Simulation summary

Task: estimate the revM11 result for pyrite-type SiO2 (space group Pa-3).
Answer: calculated bandgap 12.9 eV
As measured, SiO2 (phase not stated) has a band gap of 9.0 eV (indirect).

Q: What does DFT-LDA give for tetragonal AlMo4 (space group I4/m)?
A: The calculated bandgap is 0.0 eV.

Q: What does HSE12s give for Ta2NbWMo2 (space group Cmmm)?
A: The calculated bandgap is 0.0 eV.

Q: What does GGA-PBEsol give for cubic In3Zn (space group Pm-3m)?
A: The calculated bandgap is 0.0 eV.

Q: What does DFT-LDA give for Cs5H3F2 (space group C2/m) (+2.4% biaxial strain in the (001) plane, other dimensions held)?
A: The calculated bandgap is 2.5 eV.

Q: What does DFT-LDA give for tetragonal Cs2SrSnTe4 (space group I-42m) (on the lattice of Rb2SrSnTe4)?
A: The calculated bandgap is 1.1 eV.

Task: estimate the HSE result for rhombohedral CdZr2N (space group R3m).
Answer: calculated bandgap 0.0 eV

Q: What does vdW-DF-cx give for ScAgCuCd (space group F-43m) (on the lattice of ScAgCuIn)?
A: The calculated bandgap is 0.0 eV.